Relaxed structures from a DFT study of these cases:
- a regular Si-Si bond with added 2 H near the interface of SiO2 on relaxed Si0.5Ge0.5(001)
- a regular Si-Si bond near the interface of SiO2 on relaxed Si0.5Ge0.5(001)

They can include metastable forms and reference structures, such as a clean host or a free molecule. Learned potentials proposed many of the starting structures, and made any amorphous part.

A periodic cell (Ge47H6O72Si89), relaxed in r2SCAN:
214
Lattice="11.1006 0 0 0 11.1006 0 0.0499 0.6202 30.3851" pbc="T T T"
O 10.322 5.598 0.143
O 10.981 0.367 0.416
O 5.31 9.13 0.428
O 3.538 10.966 0.439
Ge 6.649 1.118 0.533
Ge 1.673 7.269 0.52
H 8.536 7.983 0.558
Si 1.017 1.494 0.781
Si 7.497 6.964 0.789
Si 9.948 10.277 0.832
Si 3.592 3.72 0.852
Si 9.555 4.446 1.001
Si 2.754 0.378 1.821
Ge 5.64 2.977 1.829
Si 5.839 8.3 1.759
Si 2.816 5.68 1.926
Ge 0.136 8.572 1.954
Si 8.236 0.147 2.069
Ge 11.05 3.044 2.118
Si 8.341 5.675 2.465
Ge 4.22 7.161 3.199
Ge 4.198 1.603 3.304
Si 6.978 9.748 3.345
Si 1.566 9.937 3.294
Ge 9.611 1.592 3.44
Si 1.434 4.406 3.404
Si 6.903 4.222 3.501
Ge 9.849 7.204 3.477
Ge 0.048 0.145 4.696
Ge 5.562 0.098 4.696
Si 2.817 2.993 4.721
Ge 5.502 5.706 4.735
Si 2.881 8.553 4.682
Si 8.394 8.541 4.8
Si 8.319 2.959 4.878
Ge 0.074 5.727 4.855
Ge 1.449 1.572 6.103
Ge 7.002 7.086 6.116
Ge 1.527 7.164 6.144
Si 4.169 9.886 6.132
Ge 6.969 1.498 6.165
Si 9.714 4.349 6.188
Si 4.13 4.35 6.156
Si 9.75 9.913 6.152
Ge 0.05 2.976 7.526
Ge 5.569 2.973 7.519
Si 8.341 5.697 7.546
Ge 0.064 8.548 7.531
Ge 5.597 8.533 7.504
Si 2.799 11.249 7.506
Si 8.374 11.24 7.542
Si 2.805 5.713 7.55
Ge 4.149 1.563 8.909
Ge 9.734 1.559 8.917
Si 1.438 4.349 8.918
Si 6.993 4.325 8.923
Ge 4.185 7.12 8.909
Ge 9.715 7.121 8.906
Si 1.461 9.904 8.932
Si 7 9.89 8.907
Si 2.805 2.993 10.291
Si 8.375 2.97 10.293
Ge 5.577 5.696 10.299
Ge 11.108 5.682 10.3
Si 2.821 8.522 10.301
Si 8.339 8.531 10.284
Ge 0.048 11.258 10.326
Ge 5.593 11.26 10.297
Ge 1.466 1.606 11.714
Ge 7.017 1.587 11.702
Si 4.156 4.346 11.683
Si 9.709 4.317 11.702
Ge 1.447 7.081 11.674
Ge 6.983 7.118 11.687
Si 4.186 9.889 11.675
Si 9.696 9.883 11.657
Si 8.326 5.679 13.048
Ge 11.082 8.486 13.002
Si 2.857 11.272 13.045
Ge 0.044 3.012 13.13
Ge 5.609 3.052 13.071
Si 2.778 5.651 13.094
Ge 5.552 8.514 13.093
Si 8.377 11.248 13.071
Si 1.398 9.892 14.279
Ge 4.265 1.59 14.44
Ge 9.722 7.009 14.425
Si 7.035 9.851 14.427
Ge 9.712 1.585 14.485
Si 6.944 4.454 14.523
Ge 4.081 7.097 14.473
Si 1.462 4.327 14.586
Si 2.63 8.526 15.734
Si 8.324 3.04 15.816
Si 8.393 8.467 15.777
Ge 0.085 11.221 15.784
Ge 5.714 11.241 15.821
Si 2.832 2.873 15.916
Ge 0.06 5.747 15.983
Ge 5.512 5.842 15.97
Ge 3.748 10.259 16.875
Si 2.01 0.851 16.986
Si 10.195 9.411 16.965
Si 0.842 7.764 17.101
Si 7.127 1.562 17.154
Ge 9.815 4.17 17.343
Si 4.221 4.272 17.271
Si 6.952 7.323 17.263
H 10.801 3.101 17.836
O 8.351 0.915 18.075
O 7.623 6.214 18.241
O 6.367 8.474 18.297
H 3.933 9.879 18.337
Si 5.499 2.637 18.42
O 3.268 5.075 18.396
O 9.794 9.839 18.514
O 1.825 0.742 18.65
O 1.065 7.671 18.753
O 4.322 1.573 18.851
Si 8.796 5.482 19.072
Si 8.899 10.997 19.201
O 0.856 5.206 19.547
Si 2.877 1.557 19.575
O 2.197 3.005 19.645
Si 2.335 4.585 19.631
O 9.825 6.635 19.599
O 6.221 3.085 19.806
Si 0.323 6.711 19.824
Si 6.532 9.092 19.784
O 7.579 10.317 19.863
O 9.834 0.682 20.29
O 5.085 9.613 20.329
O 8.105 4.809 20.386
O 7.024 7.946 20.845
Si 6.685 4.194 20.866
O 5.516 5.31 20.934
O 3.142 1.026 21.065
O 2.928 4.999 21.07
O 3.897 7.394 21.109
O 0.652 7.178 21.333
Si 4.162 5.873 21.591
Si 4.298 8.894 21.558
Si 10.392 11.41 21.77
O 2.99 9.706 22.014
O 9.856 9.905 21.992
O 0.892 11.381 22.044
Si 2.491 11.236 22.231
O 6.877 3.449 22.278
Si 6.794 7.933 22.449
O 5.399 8.725 22.762
O 9.757 1.313 22.855
Si 0.519 6.944 22.92
O 6.737 6.427 23.016
O 4.149 5.769 23.21
O 7.991 8.608 23.241
O 10.992 5.501 23.284
Si 9.495 9.113 23.338
O 1.947 7.105 23.646
O 10.615 8.004 23.584
O 3.05 0.604 23.68
Si 6.53 3.019 23.788
O 5.14 2.209 23.874
Si 9.267 1.985 24.234
O 9.774 3.493 24.233
O 7.656 1.992 24.316
Si 3.155 6.327 24.361
Si 10.049 5.033 24.51
Si 7.081 5.895 24.507
O 8.682 5.877 24.618
O 9.459 10.059 24.613
Si 4.026 1.39 24.706
O 6.503 4.387 24.676
O 2.631 5.064 25.22
O 3.904 7.354 25.353
O 3.113 2.491 25.458
O 9.848 1.268 25.565
O 6.477 6.923 25.613
Si 10.125 10.801 25.84
O 4.707 11.541 25.842
O 10.776 5.224 25.932
O 0.623 10.517 25.926
Si 3.134 3.901 26.202
Si 5.168 7.561 26.34
O 5.268 9.124 26.739
O 4.589 4.257 26.831
Si 4.503 10.517 27.098
O 9.464 10.238 27.203
O 2.909 10.257 27.214
Si 1.431 10.855 27.296
O 1.339 1.354 27.462
O 2.181 3.817 27.506
Si 10.481 5.013 27.499
O 4.964 6.712 27.719
O 10.748 3.448 27.885
O 8.955 5.415 27.898
Si 1.098 2.778 28.148
Si 5.074 5.148 28.087
O 0.465 5.956 28.261
O 0.647 10.173 28.533
O 4.989 11.1 28.541
O 6.52 4.661 28.552
Si 10.179 9.722 28.561
O 10.209 8.12 28.727
H 3.122 4.537 28.888
Si 7.886 5.338 29.126
O 3.954 4.849 29.315
Si 0.118 7.037 29.429
H 7.429 2.21 29.665
O 1.461 2.723 29.695
O 7.402 6.768 29.724
O 9.389 10.415 29.77
Si 5.045 11.217 30.191
O 8.544 4.409 30.288
H 2.772 8.851 30.353

A periodic cell (Ge47H6O72Si89, charge +2), relaxed in HSE06:
214
Lattice="11.1006 0 0 0 11.1006 0 0.0499 0.6202 30.3851" pbc="T T T"
O 10.415 5.471 0.072
O 10.996 0.413 0.287
O 5.382 9.181 0.396
O 3.548 10.962 0.45
Ge 6.659 1.145 0.502
Ge 1.662 7.349 0.472
Si 1 1.499 0.823
Si 4.712 4.8 0.833
Si 9.96 10.339 0.788
Si 6.623 6.351 0.86
Si 9.559 4.415 0.965
Si 5.842 8.374 1.746
Si 2.733 0.327 1.832
Ge 5.665 2.898 1.934
Si 2.825 5.782 1.899
Ge 0.11 8.613 1.922
Si 8.262 0.193 2.043
Ge 11.012 3.029 2.165
Si 8.241 5.649 2.359
Ge 4.255 7.196 3.241
Ge 4.129 1.598 3.309
Si 1.477 4.396 3.345
Si 7.013 9.78 3.311
Si 1.551 9.916 3.305
Ge 9.758 7.218 3.365
Ge 9.608 1.574 3.493
Si 6.944 4.176 3.567
Ge 0.057 0.128 4.715
Ge 5.554 0.102 4.656
Si 2.806 3.007 4.732
Ge 0.049 5.743 4.735
Si 2.867 8.555 4.71
Ge 5.526 5.687 4.758
Si 8.38 8.544 4.78
Si 8.339 2.932 4.945
Ge 1.443 1.578 6.109
Ge 1.478 7.147 6.111
Ge 7.007 7.097 6.119
Si 4.178 9.897 6.122
Si 9.741 9.898 6.147
Ge 6.942 1.476 6.176
Si 4.124 4.348 6.16
Si 9.745 4.368 6.165
Si 2.804 0.153 7.498
Ge 0.047 2.986 7.525
Ge 5.557 2.967 7.524
Si 2.777 5.709 7.526
Si 8.358 5.701 7.528
Ge 0.05 8.539 7.529
Ge 5.592 8.537 7.501
Si 8.362 11.221 7.537
Ge 4.143 1.557 8.917
Ge 9.72 1.558 8.9
Si 1.439 4.346 8.917
Si 7 4.326 8.901
Ge 4.162 7.12 8.886
Ge 9.711 7.116 8.912
Si 1.46 9.902 8.914
Si 6.997 9.881 8.91
Si 2.798 2.989 10.289
Si 8.367 2.968 10.278
Ge 5.57 5.696 10.27
Ge 11.11 5.677 10.297
Si 2.811 8.522 10.287
Si 8.332 8.525 10.283
Ge 0.044 11.258 10.306
Ge 5.593 11.255 10.296
Si 9.693 9.881 11.64
Ge 1.457 1.601 11.706
Ge 7.015 1.587 11.694
Si 4.156 4.345 11.665
Si 9.702 4.311 11.686
Ge 1.445 7.082 11.668
Ge 6.97 7.114 11.676
Si 4.179 9.883 11.662
Si 8.32 5.673 13.026
Ge 11.073 8.485 12.991
Si 2.853 11.265 13.03
Ge 0.033 3.009 13.116
Ge 5.606 3.053 13.055
Si 2.78 5.648 13.077
Ge 5.541 8.512 13.086
Si 8.377 11.244 13.053
Si 1.397 9.886 14.264
Ge 4.26 1.584 14.419
Ge 9.707 7.008 14.41
Si 7.033 9.852 14.409
Ge 9.704 1.579 14.471
Si 6.946 4.452 14.504
Ge 4.076 7.091 14.469
Si 1.456 4.328 14.561
Si 2.619 8.523 15.72
Si 8.323 3.039 15.797
Si 8.381 8.466 15.764
Ge 0.083 11.217 15.758
Ge 5.716 11.248 15.802
Si 2.822 2.868 15.879
Ge 0.051 5.745 15.957
Ge 5.523 5.835 15.953
Ge 3.749 10.259 16.849
Si 10.187 9.413 16.941
Si 2.011 0.849 16.954
Si 7.13 1.572 17.148
Si 0.826 7.762 17.083
Si 4.222 4.252 17.224
Ge 9.828 4.151 17.318
Si 6.956 7.312 17.266
H 10.818 3.076 17.788
O 8.352 0.932 18.066
O 7.657 6.2 18.212
O 3.291 5.069 18.347
O 6.366 8.438 18.317
H 3.939 9.873 18.31
Si 5.477 2.626 18.397
O 9.78 9.85 18.48
O 1.819 0.747 18.613
O 1.037 7.652 18.732
O 4.321 1.533 18.8
Si 8.801 5.444 19.057
Si 8.889 10.999 19.181
Si 2.884 1.542 19.536
O 0.882 5.175 19.482
O 2.239 3 19.606
Si 2.367 4.576 19.582
O 9.833 6.573 19.62
O 6.109 3.127 19.804
Si 0.333 6.661 19.797
Si 6.529 9.094 19.787
O 7.565 10.325 19.828
O 9.813 0.658 20.294
O 8.085 4.753 20.347
O 5.081 9.613 20.326
Si 6.646 4.211 20.845
O 7.046 7.995 20.881
O 3.136 1.02 21.031
O 2.964 5.001 21.014
O 5.55 5.393 20.952
O 3.866 7.424 21.116
O 0.7 7.075 21.315
Si 4.159 5.904 21.564
Si 4.287 8.916 21.558
Si 10.382 11.378 21.762
O 2.985 9.733 22.026
O 9.941 9.843 21.977
O 0.877 11.434 22.039
Si 2.473 11.262 22.208
O 6.801 3.466 22.265
Si 6.804 8.009 22.479
O 5.378 8.742 22.77
O 9.673 1.205 22.874
Si 0.489 6.822 22.882
O 6.819 6.505 23.061
O 10.991 5.363 23.242
O 4.125 5.783 23.185
O 7.955 8.772 23.276
Si 9.524 9.065 23.309
O 10.482 7.808 23.478
O 3.009 0.649 23.662
O 1.867 7.024 23.703
Si 6.465 3.052 23.775
O 5.057 2.288 23.932
Si 9.164 1.917 24.214
O 9.72 3.406 24.221
O 7.559 1.985 24.283
Si 3.149 6.314 24.351
Si 10.058 4.929 24.48
Si 7.124 5.908 24.522
O 9.71 9.928 24.625
Si 3.969 1.398 24.713
O 6.489 4.422 24.666
O 8.72 5.806 24.699
O 2.736 5.055 25.28
O 3.912 7.376 25.307
O 9.67 1.202 25.58
O 3.055 2.445 25.554
O 6.503 6.928 25.646
O 4.642 11.511 25.827
O 10.879 5.058 25.873
Si 10.134 10.792 25.863
O 0.64 10.727 26.058
Si 3.16 3.869 26.254
Si 5.163 7.58 26.293
O 5.24 9.122 26.765
O 4.635 4.151 26.906
Si 4.476 10.522 27.103
O 9.45 10.158 27.199
O 2.893 10.262 27.337
Si 10.631 5.014 27.441
Si 1.427 10.884 27.452
O 2.26 3.846 27.596
O 4.937 6.7 27.673
O 1.398 1.345 27.847
O 9.082 5.418 27.802
Si 5.144 5.159 28.018
O 10.878 3.526 28.059
O 0.506 6.119 28.129
Si 1.225 2.851 28.337
O 6.618 4.744 28.471
O 5.008 11.138 28.527
Si 10.112 9.689 28.583
O 0.595 10.047 28.574
O 10.023 8.084 28.887
Si 8.035 5.26 28.985
H 3.389 4.524 29.392
Si 0.121 7.046 29.404
H 8.361 7.481 29.446
O 4.27 4.934 29.485
H 7.408 2.275 29.631
O 7.628 6.834 29.601
O 9.321 10.395 29.792
O 1.637 2.936 29.896
O 8.569 4.386 30.214
Si 5.048 11.257 30.164
H 2.753 8.91 30.259

A periodic cell (Ge47H6O72Si89, charge +1, net moment 1 μB), relaxed in HSE06:
214
Lattice="11.1006 0 0 0 11.1006 0 0.0499 0.6202 30.3851" pbc="T T T"
O 10.363 5.553 0.104
O 11.007 0.391 0.367
O 5.282 9.129 0.428
O 3.551 10.997 0.441
Ge 6.677 1.085 0.489
Ge 1.636 7.312 0.466
H 8.533 8.007 0.537
Si 1.015 1.498 0.831
Si 3.885 4.026 0.83
Si 7.503 6.977 0.769
Si 9.964 10.306 0.798
Si 9.569 4.449 0.994
Si 5.839 8.3 1.742
Si 2.758 0.355 1.835
Ge 5.701 2.897 1.857
Si 2.721 5.737 1.926
Ge 0.127 8.595 1.936
Si 8.252 0.145 2.055
Ge 11.024 3.038 2.151
Si 8.357 5.696 2.443
Ge 4.229 7.156 3.188
Ge 4.178 1.605 3.313
Si 6.981 9.747 3.325
Si 1.56 9.931 3.296
Si 1.422 4.393 3.413
Ge 9.595 1.579 3.46
Si 6.918 4.251 3.495
Ge 9.851 7.225 3.469
Ge 0.046 0.14 4.702
Ge 5.569 0.096 4.681
Si 2.818 3.005 4.731
Ge 5.495 5.704 4.733
Si 2.874 8.543 4.674
Ge 0.07 5.741 4.847
Si 8.389 8.55 4.793
Si 8.305 2.962 4.879
Ge 1.446 1.573 6.102
Ge 7.003 7.09 6.108
Ge 1.522 7.164 6.147
Si 4.17 9.884 6.115
Ge 6.957 1.499 6.165
Si 4.13 4.353 6.162
Si 9.709 4.356 6.176
Si 9.744 9.911 6.153
Ge 0.042 2.981 7.518
Ge 5.562 2.971 7.523
Si 2.803 5.715 7.55
Si 8.338 5.698 7.538
Ge 0.056 8.548 7.532
Ge 5.594 8.535 7.496
Si 2.8 11.243 7.495
Si 8.371 11.242 7.537
Ge 4.142 1.558 8.908
Ge 9.729 1.561 8.912
Si 1.435 4.348 8.912
Si 6.992 4.326 8.917
Ge 4.182 7.124 8.906
Ge 9.709 7.119 8.904
Si 1.46 9.905 8.925
Si 6.998 9.89 8.9
Si 2.797 2.99 10.285
Si 8.37 2.971 10.286
Ge 5.576 5.697 10.292
Ge 11.106 5.681 10.295
Si 2.816 8.524 10.295
Si 8.332 8.532 10.278
Ge 0.047 11.26 10.319
Ge 5.591 11.258 10.292
Si 9.692 9.882 11.646
Ge 1.461 1.605 11.712
Ge 7.014 1.586 11.695
Si 4.152 4.345 11.671
Si 9.704 4.316 11.693
Ge 1.445 7.082 11.67
Ge 6.978 7.12 11.684
Si 4.181 9.888 11.668
Si 8.324 5.677 13.037
Ge 11.074 8.486 12.996
Si 2.855 11.268 13.038
Ge 0.036 3.013 13.123
Ge 5.605 3.053 13.059
Si 2.777 5.649 13.085
Ge 5.543 8.515 13.09
Si 8.376 11.245 13.059
Si 1.397 9.888 14.271
Ge 4.261 1.588 14.428
Ge 9.713 7.009 14.42
Si 7.033 9.852 14.416
Ge 9.705 1.581 14.476
Si 6.945 4.453 14.51
Ge 4.075 7.095 14.474
Si 1.456 4.33 14.572
Si 2.618 8.525 15.731
Si 8.322 3.04 15.805
Si 8.383 8.467 15.769
Ge 0.084 11.22 15.765
Ge 5.713 11.247 15.807
Si 2.824 2.873 15.892
Ge 0.052 5.747 15.971
Ge 5.519 5.838 15.961
Si 10.189 9.413 16.946
Ge 3.747 10.262 16.86
Si 2.011 0.855 16.965
Si 7.124 1.569 17.149
Si 0.827 7.763 17.098
Si 4.217 4.261 17.242
Ge 9.825 4.154 17.329
Si 6.958 7.314 17.27
H 10.815 3.079 17.803
O 8.341 0.923 18.071
O 7.656 6.199 18.216
O 6.372 8.44 18.323
H 3.938 9.878 18.321
Si 5.48 2.631 18.402
O 3.282 5.072 18.367
O 9.779 9.847 18.485
O 1.818 0.759 18.624
O 1.035 7.66 18.749
O 4.317 1.548 18.814
Si 8.801 5.451 19.067
Si 8.89 10.997 19.186
O 0.877 5.191 19.519
Si 2.88 1.553 19.552
O 2.232 3.009 19.632
Si 2.36 4.588 19.609
O 9.828 6.586 19.625
O 6.143 3.112 19.801
Si 0.326 6.68 19.823
Si 6.535 9.087 19.797
O 7.574 10.316 19.844
O 9.827 0.668 20.279
O 5.085 9.606 20.331
O 8.087 4.765 20.36
Si 6.657 4.197 20.856
O 7.04 7.978 20.886
O 3.138 1.023 21.042
O 2.955 5.015 21.039
O 5.538 5.356 20.959
O 3.897 7.415 21.16
O 0.67 7.118 21.337
Si 4.167 5.888 21.6
Si 4.306 8.918 21.579
Si 10.39 11.399 21.754
O 3.001 9.733 22.035
O 9.888 9.886 21.98
O 0.887 11.403 22.033
Si 2.484 11.258 22.221
O 6.821 3.445 22.267
Si 6.804 7.985 22.486
O 9.728 1.282 22.841
O 5.407 8.773 22.782
Si 0.512 6.897 22.921
O 6.746 6.484 23.067
O 4.129 5.747 23.218
O 10.989 5.459 23.302
O 7.992 8.678 23.28
Si 9.522 9.111 23.331
O 10.589 7.951 23.552
O 3.024 0.65 23.671
O 1.921 7.061 23.685
Si 6.497 3.029 23.782
O 5.087 2.267 23.926
Si 9.205 1.969 24.192
O 9.667 3.488 24.156
O 7.595 1.957 24.275
Si 3.149 6.299 24.375
Si 10.023 4.992 24.504
Si 7.097 5.907 24.533
O 9.585 10.052 24.604
Si 3.995 1.395 24.723
O 6.526 4.396 24.672
O 8.696 5.891 24.667
O 2.663 5.037 25.264
O 3.905 7.33 25.36
O 9.782 1.295 25.549
O 3.082 2.451 25.548
O 6.478 6.901 25.666
Si 10.144 10.854 25.839
O 4.682 11.511 25.829
O 10.765 5.067 25.932
O 0.649 10.677 25.978
Si 3.146 3.878 26.25
Si 5.156 7.546 26.351
O 5.244 9.104 26.763
O 4.613 4.208 26.873
Si 4.493 10.508 27.097
O 9.472 10.255 27.184
O 2.904 10.262 27.264
Si 1.441 10.89 27.37
Si 10.5 4.986 27.506
O 2.241 3.843 27.599
O 1.4 1.366 27.691
O 4.937 6.686 27.734
O 8.977 5.388 27.911
O 10.813 3.468 28.024
Si 5.114 5.133 28.078
O 0.459 6.017 28.185
Si 1.169 2.823 28.285
Si 10.157 9.725 28.544
O 0.634 10.127 28.541
O 4.998 11.103 28.534
O 6.546 4.652 28.566
O 10.146 8.127 28.74
H 3.176 4.48 28.952
Si 7.911 5.334 29.132
O 4.011 4.818 29.37
Si 0.089 7.049 29.382
H 7.436 2.223 29.628
O 7.413 6.761 29.719
O 1.578 2.858 29.838
O 9.384 10.445 29.751
Si 5.039 11.211 30.176
O 8.542 4.407 30.306
H 2.784 8.849 30.32

A periodic cell (Ge47H6O72Si89), relaxed in HSE06:
214
Lattice="11.1006 0 0 0 11.1006 0 0.0499 0.6202 30.3851" pbc="T T T"
O 10.412 5.526 0.099
O 11.004 0.384 0.374
O 5.292 9.144 0.439
Ge 6.638 1.132 0.517
Ge 1.639 7.309 0.491
O 3.537 10.978 0.454
H 8.575 8.007 0.581
Si 4.417 4.627 0.687
H 5.4 5.751 0.669
Si 7.518 6.987 0.743
Si 1.012 1.493 0.828
Si 9.947 10.309 0.796
Si 9.555 4.443 0.951
Si 5.848 8.298 1.739
Si 2.739 0.333 1.844
Ge 5.608 2.92 1.879
Si 2.724 5.7 1.916
Ge 0.104 8.587 1.933
Si 8.23 0.153 2.046
Ge 10.995 3.025 2.135
Si 8.334 5.671 2.415
Ge 4.211 7.146 3.182
Ge 4.151 1.597 3.314
Si 6.974 9.748 3.323
Si 1.542 9.912 3.299
Si 1.415 4.373 3.387
Ge 9.824 7.203 3.449
Ge 9.583 1.57 3.457
Si 6.908 4.215 3.484
Ge 0.039 0.133 4.697
Ge 5.553 0.096 4.669
Si 2.799 2.993 4.73
Ge 5.5 5.695 4.718
Si 2.875 8.534 4.672
Ge 0.065 5.731 4.819
Si 8.382 8.541 4.785
Si 8.305 2.959 4.881
Ge 1.436 1.564 6.103
Si 4.126 4.348 6.147
Ge 1.514 7.149 6.131
Ge 6.994 7.082 6.1
Si 4.166 9.88 6.11
Si 9.738 9.901 6.145
Ge 6.949 1.492 6.155
Si 9.714 4.352 6.168
Ge 0.037 2.975 7.517
Ge 5.556 2.966 7.512
Si 2.798 5.705 7.538
Si 8.337 5.693 7.528
Ge 0.054 8.537 7.521
Ge 5.59 8.528 7.489
Si 2.795 11.236 7.492
Si 8.363 11.232 7.528
Ge 4.14 1.552 8.901
Ge 9.722 1.553 8.904
Si 1.435 4.339 8.907
Si 6.99 4.319 8.906
Ge 4.177 7.116 8.895
Ge 9.707 7.111 8.896
Si 1.457 9.894 8.918
Si 6.995 9.881 8.894
Si 2.797 2.983 10.281
Si 8.367 2.964 10.279
Ge 5.573 5.69 10.282
Ge 11.106 5.674 10.287
Si 2.815 8.515 10.29
Si 8.332 8.524 10.272
Ge 0.044 11.251 10.31
Ge 5.59 11.251 10.285
Si 9.692 9.874 11.64
Ge 1.461 1.594 11.705
Ge 7.014 1.579 11.69
Si 4.154 4.338 11.666
Si 9.704 4.308 11.685
Ge 1.445 7.073 11.665
Ge 6.977 7.111 11.677
Si 4.182 9.88 11.661
Si 8.326 5.67 13.03
Ge 11.077 8.479 12.991
Si 2.857 11.259 13.032
Ge 0.037 3.005 13.115
Ge 5.607 3.046 13.055
Si 2.78 5.642 13.079
Ge 5.545 8.508 13.085
Si 8.377 11.237 13.054
Si 1.402 9.88 14.267
Ge 4.264 1.579 14.422
Ge 9.715 7.002 14.414
Si 7.036 9.845 14.413
Ge 9.709 1.573 14.47
Si 6.949 4.446 14.505
Ge 4.078 7.088 14.468
Si 1.459 4.321 14.565
Si 2.623 8.518 15.728
Si 8.327 3.031 15.799
Si 8.387 8.46 15.766
Ge 0.091 11.214 15.762
Ge 5.72 11.242 15.807
Si 2.828 2.863 15.885
Ge 0.057 5.74 15.964
Ge 5.526 5.833 15.955
Si 10.196 9.406 16.941
Ge 3.753 10.254 16.857
Si 2.018 0.848 16.965
Si 0.832 7.754 17.097
Si 7.135 1.564 17.151
Si 4.224 4.253 17.228
Ge 9.833 4.145 17.321
Si 6.965 7.308 17.27
H 10.824 3.07 17.791
O 8.355 0.924 18.072
O 7.664 6.185 18.206
O 3.288 5.07 18.347
O 6.39 8.434 18.328
H 3.945 9.869 18.319
Si 5.486 2.628 18.399
O 9.792 9.844 18.48
O 1.829 0.752 18.624
O 1.04 7.651 18.747
O 4.327 1.54 18.805
Si 8.809 5.438 19.059
Si 8.908 10.995 19.186
O 0.889 5.181 19.506
Si 2.893 1.548 19.55
O 2.247 3.006 19.615
Si 2.375 4.584 19.595
O 9.837 6.574 19.61
O 6.134 3.124 19.797
Si 0.333 6.667 19.821
Si 6.555 9.084 19.803
O 7.592 10.315 19.84
O 9.848 0.661 20.278
O 8.099 4.748 20.349
O 5.108 9.613 20.33
Si 6.66 4.204 20.854
O 5.562 5.384 20.938
O 7.063 7.978 20.889
O 3.153 1.028 21.041
O 2.981 5.013 21.017
O 3.898 7.426 21.11
O 0.671 7.09 21.337
Si 4.183 5.907 21.576
Si 4.316 8.915 21.567
Si 10.409 11.392 21.758
O 3.014 9.736 22.019
O 9.928 9.87 21.972
O 0.906 11.416 22.032
Si 2.503 11.263 22.227
O 6.812 3.451 22.261
Si 6.825 7.984 22.494
O 9.724 1.259 22.84
O 5.41 8.746 22.77
Si 0.517 6.871 22.925
O 6.813 6.484 23.072
O 4.16 5.788 23.186
O 11 5.435 23.316
O 7.995 8.729 23.272
Si 9.541 9.108 23.329
O 10.573 7.916 23.535
O 3.047 0.642 23.672
O 1.932 7.054 23.668
Si 6.494 3.035 23.783
O 5.09 2.266 23.917
O 9.661 3.476 24.127
Si 9.198 1.959 24.188
O 7.59 1.952 24.256
Si 3.175 6.304 24.362
Si 10.04 4.964 24.526
Si 7.12 5.91 24.557
O 9.651 10.042 24.6
Si 4.006 1.4 24.737
O 6.534 4.401 24.666
O 8.72 5.873 24.707
O 2.716 5.024 25.214
O 3.919 7.356 25.328
O 9.763 1.288 25.547
O 3.093 2.448 25.547
O 6.484 6.922 25.655
Si 10.165 10.857 25.847
O 4.702 11.509 25.831
O 10.802 4.989 25.938
O 0.67 10.724 25.998
Si 3.138 3.883 26.264
Si 5.15 7.539 26.361
O 5.24 9.104 26.767
O 4.58 4.19 26.924
Si 4.503 10.512 27.108
O 9.487 10.238 27.178
O 2.911 10.296 27.28
Si 1.45 10.926 27.403
O 2.118 3.866 27.49
Si 10.543 4.986 27.523
O 4.901 6.681 27.712
O 1.388 1.385 27.758
O 9.027 5.441 27.876
O 10.801 3.497 28.137
Si 5.059 5.126 28.15
O 0.487 6.062 28.153
Si 1.188 2.868 28.325
O 6.594 4.721 28.433
O 0.64 10.125 28.548
O 5.011 11.106 28.546
Si 10.166 9.724 28.55
O 10.156 8.133 28.771
Si 7.921 5.38 29.058
Si 0.116 7.05 29.381
O 4.184 4.876 29.491
H 7.404 2.261 29.658
O 7.494 6.83 29.663
O 9.378 10.456 29.742
O 1.618 2.865 29.875
Si 5.036 11.224 30.188
O 8.523 4.444 30.253
H 2.775 8.877 30.374
